At the r2SCAN level, monoclinic ordered CdGeAs0.5P1.5 (C2, monoclinic) shows an electron-phonon coupling λ with 0.05 holes per atom in r2SCAN of 0.274, a logarithmic mean energy of the phonons that couple with 0.05 holes per atom in r2SCAN of 14.8 meV, a superconducting temperature by anisotropic theory with 0.05 holes per atom in r2SCAN of 0.0 K and a superconducting temperature with 0.05 holes per atom in r2SCAN of 0.0 K.
At the r2SCAN level, monoclinic ordered BeSiAs0.5P1.5 (C2, monoclinic) shows an electron-phonon coupling λ with 0.05 holes per atom in r2SCAN of 0.322, a logarithmic mean energy of the phonons that couple with 0.05 holes per atom in r2SCAN of 35.3 meV, a superconducting temperature by anisotropic theory with 0.05 holes per atom in r2SCAN of 0.3 K and a superconducting temperature with 0.05 holes per atom in r2SCAN of 0.3 K.